Simulation summary

Gd₅Si₃–Si(100) interface, with segregated Be
functional: DFT-r2SCAN
interface energy per unit area: 0.34 J/m^2

Ni(111)/CrB-structured VB(101) interface
functional: r2SCAN+rVV10
equilibrium interfacial distance d0: 1.44 angstrom

Pb in Ru at 400 K
functional: DFT-r2SCAN
Gibbs free energy of grain boundary segregation: -1.007 eV
segregation energy at the most favorable site: -1.363 eV
solute relaxation volume: 8.370 Å³

Sr₃P₂O₈(011̄2)/CuAlS₂(110) heterojunction
functional: r2SCAN+rVV10 with HSE06 band edges
ΔEv (Sr₃P₂O₈ relative to CuAlS₂): -2.85 eV
ΔEc (Sr₃P₂O₈ relative to CuAlS₂): 1.55 eV

crystalline HfTi on amorphous ZrO2 with 2 O/nm² between them
functional: DFT-r2SCAN
remark: a learned potential made the glass; this method failed its lab check
effective work function: 3.743 eV

Mg₂Ge(110)/hexagonal CdS(101̄0) heterojunction
functional: r2SCAN+rVV10 with HSE06 band edges
ΔEv (Mg₂Ge relative to CdS): 1.45 eV
ΔEc (Mg₂Ge relative to CdS): -0.32 eV

junction between β-Al₀.₅Ga₁.₅O₃ and β-Al₁.₅In₀.₅O₃ (substrate: β-Al₀.₅Ga₁.₅O₃(010))
functional: a dielectric-dependent hybrid + SOC
ΔEc (β-Al₁.₅In₀.₅O₃ relative to β-Al₀.₅Ga₁.₅O₃): 0.277 eV
calculated energy gap of β-Al₀.₅Ga₁.₅O₃: 5.583 eV
calculated energy gap of β-Al₁.₅In₀.₅O₃: 6.152 eV

In₀.₂₅Ga₀.₇₅As/GaAs(001) heterojunction with an interfacial F interstitial, 1.56×10¹⁴ cm⁻²
functional: DFT-r2SCAN
energy of an interstitial in GaAs away from the interface, relative to the main interface site: 0.22 eV
energy at an interstitial site in the interface with respect to the main interfacial site: 0.00 eV
energy of an interstitial in In₀.₂₅Ga₀.₇₅As away from the interface, relative to the main interface site: 0.00 eV

P-6m2 NbN(10-10) on Cmcm CaTi2O4(001)
functional: r2SCAN+rVV10
ideal work of separation (W_sep): 2.42 J/m^2
closest atomic contact across the interface: 1.96 angstrom
Φ(NbN) − Φ(CaTi₂O₄): 2.55 eV

PdCu₃(111) on top of Cr₂O₃(0001)
functional: r2SCAN+rVV10 with HSE06 band edges
remark: this method failed a lab check: a barrier's change between two metals on one substrate
electron Schottky barrier: 1.94 eV
hole Schottky barrier: 2.61 eV

Sc₂Se₃(001)/MgF₂(100) interface
functional: r2SCAN+rVV10
ideal work of separation (W_sep): 0.44 J/m^2
closest atomic contact across the interface: 2.10 angstrom
dipole-induced potential shift at the interface: -0.05 eV

La–AlN(0001̄) interface
functional: r2SCAN with HSE06 band edges
remark: this method failed its lab check
electron Schottky barrier: 2.24 eV
hole Schottky barrier: 3.36 eV